Calculated properties

According to HSE06, La₃Sc₃As₂S (Cm, No. 8) (remark: doubtful: the cell and its end members may not have kept one structure) has an energy of mixing from Sc6As2S and La6As2S in the C2/m structure of 21.82 meV/atom.